DFT results

Compound	Space group	Theory	Computed band gap including spin-orbit coupling [eV]
Co3 Hf4 Ru1	No. 139	r²SCAN	0.00
Ca2 Mg1 O6 Sb1	No. 14	r²SCAN	0.00
Cd2 Li4 Sn1	No. 166	r²SCAN	0.00
Ba4 Bi4 Zn1	No. 137	r2SCAN+rVV10	0.00
Bi3 In1	No. 21	r2SCAN+rVV10	0.00
As1 Pt1 Sc1	No. 189	HSE	0.00
SrMo6Te6	P-6	HSE	0.00
Pd5Ag2Sb	I4/mmm	r²SCAN	0.00
LaPt3In2	Pnma	r²SCAN	0.00
Mo4 Si3 Ta1	No. 140	r²SCAN	0.00
Ag2Au5Zn3	C2/c	r²SCAN	0.00
LaPd2PtP	P4/nmm	HSE	0.00
Mg4 Pt3 Rh1	No. 139	r²SCAN	0.00
Cu1 Ir1 Te4	No. 12	r2SCAN+rVV10	0.00
P2 Ru2 Yb1	No. 139	HSE	0.00
Ag1 B1 Hf1	No. 164	r²SCAN	0.00
Al7 Ir4 Mg3	No. 12	r²SCAN	0.00
As1 C2 Sn1 Zr4	No. 187	r²SCAN	0.00
Ca5 Pd2 Sb1	No. 140	r²SCAN	0.00
CaBi3Se6	P21/m	r2SCAN+rVV10	0.00
Ca1 In1 Ir1 Sn1	No. 12	r²SCAN	0.00
In3GaSn2	Cmmm	r²SCAN	0.00
Au2 Ca1 Sb2 Sr1	No. 164	HSE	0.00
H4 Th2 Tl1	No. 140	r²SCAN	0.00